DFT results

Q: What does DFT-r2SCAN give for Sr2Cu2Zn (Immm)?
A: The N(E) within ~0.2 eV of E_F is 0.474 states/eV per atom, the intraband plasma frequency ω_p (isotropic average) is 4.061 eV and the direction-averaged resistivity scaling figure of merit (ρ_0λ) is 18.23 10⁻¹⁶ Ω m².

Q: What does HISS give for Nb3C2 (R3m) (on the lattice of Zr3C2)?
A: The N(E) within ~0.2 eV of E_F is 0.430 states/eV per atom.

Task: estimate the SCAN+rVV10 result for Hf2ZrSeTe5 (P3m1).
Answer: N(E) within ~0.2 eV of E_F 0.197 states/eV per atom

Task: estimate the MS-B86bl result for Zr3Cu4Ga2 (P-62m).
Answer: N(E) within ~0.2 eV of E_F 0.566 states/eV per atom

Task: estimate the DFT-PBEsol result for TiMo5RuAg (Pmm2).
Answer: N(E) within ~0.2 eV of E_F 0.954 states/eV per atom, Hill shear modulus 81.44 GPa, Hill-averaged Young's modulus 219.8 GPa, ν (Hill average) 0.349, isotropic aggregate V_P 5.929 km/s and transverse elastic wave velocity in the polycrystal 2.852 km/s

Task: estimate the revTPSS result for HfAlC2 (P4/mmm).
Answer: N(E) within ~0.2 eV of E_F 0.594 states/eV per atom and average electron speed at the Fermi level 4.424 10⁵ m/s

Task: estimate the DFT (LDA) result for 1T-TiS2 (P-3m1) (+3.38% shear strain between [11-20] and [1-100]).
Answer: N(E) within ~0.2 eV of E_F 0.232 states/eV per atom, average electron speed at the Fermi level 3.838 10⁵ m/s, ΔE vs. the undeformed cell 3.975 meV/atom and shear stress 2.160 GPa

Task: estimate the DFT-PBEsol result for TaW5Nb2 (I4/mmm).
Answer: N(E) within ~0.2 eV of E_F 0.448 states/eV per atom, Hill shear modulus 112.2 GPa, Hill-averaged Young's modulus 295.8 GPa, c11 449.5 GPa, c12 182.9 GPa and c13 183.2 GPa